Calculated properties

the [Pb(NH3)2(H2O)2]2+ cation in aqueous media (distorted seesaw, singlet) was studied in ωB97M-V/SMD//B3LYP-D4 with no outer waters, where its HOMO energy equals -10.579 eV, its E(LUMO) (may correspond to a diffuse state) equals 0.589 eV, its implicit-solvent free energy of solvation equals -922.1 kJ/mol and its dipole moment in the center-of-mass frame equals 7.37 D. [Ce(SO4)(H2O)7]+ in water (dodecahedral, doublet, ligand bound by 1 sulfuryl O; ligand, in any protonation state: sulfate) was studied in ωB97M-V/SMD//B3LYP-D4 with no outer waters, where its HOMO energy equals -9.058 eV, its E(LUMO) (may correspond to a diffuse state) equals 0.279 eV, its implicit-solvent free energy of solvation equals -716.4 kJ/mol and its dipole moment in the center-of-mass frame equals 36.98 D. Within ωB97M-V/SMD//B3LYP-D4 with no outer waters, [Fe(C2O4)(H2O)4] (solvent: water) (octahedral, quintet, ligand bound by 2 carboxyl O; ligand, in any protonation state: oxalate) is found to have a HOMO energy of -8.383 eV, an E(LUMO) (may correspond to a diffuse state) of 0.501 eV, an implicit-solvent free energy of solvation of -378.6 kJ/mol and a total dipole μ_tot of 29.46 D. Within ωB97M-V/SMD//B3LYP-D4 with no outer waters, the [Cu(C2H7NO)(H2O)4]2+ cation in aqueous media (octahedral, doublet, ligand bound by 1 alcohol OH and 1 amine N, protonated at coordinated alcohol O; ligand, in any protonation state: ethanolamine) is found to have a HOMO energy of -10.794 eV, an E(LUMO) (may correspond to a diffuse state) of -0.861 eV, an implicit-solvent free energy of solvation of -859.8 kJ/mol and a dipole moment in the center-of-mass frame of 4.48 D. H2CO3 in water (singlet, protonated at O ×2; ligand, in any protonation state: carbonate) was studied in ωB97M-V/SMD//B3LYP-D4 with no outer waters, where its HOMO energy equals -11.408 eV, its E(LUMO) (may correspond to a diffuse state) equals 0.817 eV, its implicit-solvent free energy of solvation equals -45.3 kJ/mol and its total dipole μ_tot equals 4.69 D. the [Al(C2HO4)(H2O)4]2+ cation in aqueous media (octahedral, singlet, ligand bound by 2 carboxyl O, protonated at carboxyl O; ligand, in any protonation state: oxalate) was studied in ωB97M-V/SMD//B3LYP-D4 with no outer waters, where its HOMO energy equals -11.172 eV, its E(LUMO) (may correspond to a diffuse state) equals -0.076 eV, its implicit-solvent free energy of solvation equals -1007.8 kJ/mol and its dipole moment in the center-of-mass frame equals 19.27 D. aqueous [GaF2(OH)(H2O)3] (octahedral, singlet) was studied in ωB97M-V/SMD//B3LYP-D4 with no outer waters, where its HOMO energy equals -10.722 eV, its E(LUMO) (may correspond to a diffuse state) equals 0.426 eV, its implicit-solvent free energy of solvation equals -212.0 kJ/mol and its total dipole μ_tot equals 14.13 D. aqueous-phase [InF4(H2O)2]− (octahedral, singlet) was studied in ωB97M-V/SMD//B3LYP-D4 with no outer waters, where its HOMO energy equals -11.618 eV, its E(LUMO) (may correspond to a diffuse state) equals 0.287 eV, its implicit-solvent free energy of solvation equals -397.0 kJ/mol and its dipole moment in the center-of-mass frame equals 15.51 D. aqueous [Ru(C2H3O2)2(H2O)4]⁺ (octahedral, doublet, ligand bound by 2 carboxyl O; ligand, in any protonation state: acetate) was studied in ωB97M-V/SMD//B3LYP-D4 with no outer waters, where its HOMO energy equals -9.615 eV, its E(LUMO) (may correspond to a diffuse state) equals -1.156 eV, its implicit-solvent free energy of solvation equals -343.4 kJ/mol and its dipole moment in the center-of-mass frame equals 14.59 D. Within ωB97M-V/SMD//B3LYP-D4 with no outer waters, aqueous-phase [AlF3(OH)]− (tetrahedral, singlet) is found to have a HOMO energy of -11.035 eV, an E(LUMO) (may correspond to a diffuse state) of 0.696 eV, an implicit-solvent free energy of solvation of -244.1 kJ/mol and a dipole moment in the center-of-mass frame of 2.35 D. Within ωB97M-V/SMD//B3LYP-D4 with no outer waters, [CuBr(H2O)3] (solvent: water) (distorted tetrahedral, singlet) is found to have a HOMO energy of -8.191 eV, an E(LUMO) (may correspond to a diffuse state) of 0.499 eV, an implicit-solvent free energy of solvation of -135.4 kJ/mol and a total dipole μ_tot of 12.56 D. Within ωB97M-V/SMD//B3LYP-D4 with no outer waters, aqueous [MoOF4(HF)] (distorted octahedral, singlet) is found to have a HOMO energy of -13.720 eV, an E(LUMO) (may correspond to a diffuse state) of -2.368 eV, an implicit-solvent free energy of solvation of -34.0 kJ/mol and a total dipole μ_tot of 2.71 D.